Calculated properties

[r²SCAN] HgCs2F4 (space group No. 139) (remark: without LO-TO splitting): ω_max(Γ) = 341 cm-1
[r²SCAN] UGeV2O10 (space group No. 15): formation enthalpy = -2.57 eV atom⁻¹
[r²SCAN] Na3CuO2 (space group Ibam): magnetic moment per atom = 0.00 μB/atom
[r2SCAN with independent particles and HSE06's gap, where absorption reaches 1 per μm] In2BeF4 (space group No. 62) (remark: by direct transitions alone, 0.32 eV above the indirect gap): E(α = 1 μm⁻¹) = 3.39 eV
[r²SCAN] Rb2CdC2O6 (space group No. 166) (remark: without LO-TO splitting): ω_max(Γ) = 1400 cm-1
[r²SCAN] AgMo6S8 (space group R-3): formation enthalpy = -0.75 eV atom⁻¹
[a calculation of effective masses (r2SCAN on HSE06's structure, without spin-orbit coupling)] spinel cadmium aluminum oxide: smallest principal effective mass of holes = 1.53 mₑ, maximum eigenvalue of the hole effective-mass tensor = 1.53 mₑ, vertical energy spacing from the valence band edge to the next band below = 0.07 eV, minimum energy separation to the next conduction band for states near the CBM = 4.02 eV, smallest energy separation to the next band among states near the valence band maximum = 0.00 eV, energy of the lowest opposite-spin conduction state above the conduction band minimum = 0.00 eV
[Boltzmann equation in PET-OMat, on a structure that the potential relaxed and DFT didn't] TbOCl (space group R-3m), temperature: 300: average lattice thermal conductivity at 300 K from the Boltzmann transport equation with a machine-learned potential = 11.90 W/mK, orientation-averaged phonon thermal conductivity at 300 K excluding phonon-isotope scattering (BTE with MLIP force constants) = 11.99 W/mK, average phonon broadening relative to mode frequency at 300 K from the BTE with a machine-learning force field = 1.5 %, off-diagonal fraction κOD/κL at 300 K (phonon Boltzmann transport, MLFF) = 1 %, four-phonon scattering rate normalized to the total rate for heat-carrying phonons at 300 K (BTE with MLP force constants) = 4 %, cutoff MFP giving half of the total lattice thermal conductivity at 300 K by the BTE with a machine-learned force field = 52.0 nm